Calculated properties

| Compound | Case | Functional | Remark | Result |
|---|---|---|---|---|
| amorphous In-Ga-Zn oxide (In:Ga:Zn = 2:1:1) | O atom (neighbours Zn at 2.00 Å (which has 3 O), In at 2.06 Å (5 O), In at 2.11 Å (5 O); 2.92 Å from the defect) at an O vacancy (charge 0; the missing O was bonded to 3 In and 1 Zn; nearest metals Zn at 1.8 Å, In at 1.9 Å, In at 2.1 Å, In at 2.2 Å and In at 3.6 Å), 1 eV broadening, energy scale calibrated to ZnO's measured peak | LAK with a full core hole on r2SCAN geometries | such values missed their lab check; a learned potential made the glass; includes a lasting rearrangement of the glass | photon energy at which the O K-edge absorption cross section first reaches 0.25 Mb 530.83 eV; intensity-weighted mean energy of the O K-edge absorption (528–548 eV) 538.55 eV; O K-edge XANES peak energy (peak 1 of 5) 532.7 eV; energy position of oxygen K-edge XANES peak 2 of 5 535.0 eV; O K-edge XANES peak position (peak 3 of 5) 537.9 eV; O K-edge NEXAFS peak position (4th of 5) 541.7 eV |
| amorphous SiO2 with 4.1 OH per nm² | trichloro(propyl)silane adsorbed, 1.45 nm² cell, gas at 10 Pa | transition-state theory on r2SCAN+rVV10 | not checked against measurements; one patch of a glass that a learned potential made; the slab has a lower form | log10 θeq of the intact molecule at 250 °C, neglecting reactions -6.6 |
| Σ3 (110) twist grain boundary in fluorite NiSi2 | - | PBEsol | not checked against measurements | separation energy 2.12 J/m^2 |
| dissociation of adsorbed cyclo[C(CHCH)CHCHCHCHCH] into cyclo[C(CHC)CHCHCHCHCH]* and H* on Mo(111) | - | RPBE//rev-vdW-DF2 | not checked against measurements | reaction energy E_rxn, non-interacting separate adsorbates -0.66 eV |
| amorphous In-Ga-Zn oxide (In:Ga:Zn = 3:1:1) | Zn atom (bonded to 4 O; 2.71 Å from the defect) at interstitial H (charge -1; as a hydroxyl; nearest metals Ga at 2.4 Å, Zn at 2.7 Å, Ga at 2.8 Å, Zn at 2.8 Å and Zn at 3.0 Å) | r²SCAN | not checked against measurements; a learned potential made the glass; it may ionize in a larger cell; metals trap two of the electrons, and in HSE06 such forms are almost never as stable as charge +1; includes a lasting rearrangement of the glass; without the cell's charged background, about 0.2 eV higher per unit of positive charge; with the core hole its sign may differ | initial-state Zn 1s core-level binding energy shift relative to the Zn average in the defect-free film 0.23 eV; Zn 1s BE shift (initial state only, same atom, defective minus pristine) 0.38 eV |
| pristine Cu(111) | inhibitor layer of benzenethiol (bound by PhSH → C6H5S* + ½ H2), simulation cell cross-section 1.48 nm² | r2SCAN+rVV10 | this method missed its lab check on layers' densities and losses | coverage-dependent reaction energy per added molecule (4 to 4.7 molecules per nm²) -1.20 eV |
| sapphire (Al₂O₃) | Ru at an interstitial site, total magnetic moment 1 μB for q = +3 and 0 μB for q = +2, metastable configuration at q = +3 | HSE06 | such values missed their lab check | Franck–Condon relaxation energy in charge state +3 after a vertical transition from charge state +2 1.09 eV; dimensionless Huang–Rhys coupling constant S for the defect relaxing in charge state +3 from its charge +2 geometry 12; effective phonon energy ħΩ in charge state +3, along the +3/+2 configuration coordinate 79 meV; Franck–Condon relaxation energy in charge state +2 after a vertical transition from charge state +3 1.11 eV; dimensionless Huang–Rhys coupling constant S for the defect relaxing in charge state +2 from its charge +3 geometry 13; effective phonon energy ħΩ in charge state +2, along the +3/+2 configuration coordinate 80 meV |
| rutile TiO₂ supercell (8 formula units) with 1 Al and 1 V substituting for Ti atoms | most stable of the configurations tested, unstressed P1 structure, axes as in ideal rutile with a ≤ b | LDA | the same calculation in PBEsol on the r2SCAN+rVV10 structure missed its lab check | high-frequency dielectric constant along a 6.72; electronic dielectric constant ε∞ along b 6.83; c-axis electronic dielectric constant 7.85 |